Simulation summary

dried amorphous SiO2, with strained, exposed Si and 1.4 free OH per nm², PCl3 adsorbed, 1.45 nm² cell | rev-vdW-DF2//r²SCAN+rVV10 (remark: not checked against measurements; one patch of a glass that a learned potential made; the slab has a lower form) | molecular adsorption energy (negative if bound): -0.53 eV